Computed values

When a surface Pt atom (bonded to 9 Pt, and to Si of the adsorbate; 0.1 Å above the adsorbate-free surface's top heavy atom) beside reacted SiHCl3 (split into Cl3Si (on Pt) and H (on Pt)) on bare Pt(111) (coverage 0.94 per nm²) is calculated with r²SCAN ΔSCF on r²SCAN+rVV10 geometries (remark: its lab check passed, but had no case like this; other products may be lower), the BE(Pt 4f7/2) relative to the Fermi edge with single-line experimental calibration is 71.77 eV, the Pt 4f7/2 core-level shift with respect to the substrate line is 0.71 eV, the Pt 4f7/2 XPS shift due to initial-state effects, measured from the substrate's own peak is 0.16 eV and the Pt 4f7/2 final-state shift vs. the substrate line is 0.55 eV.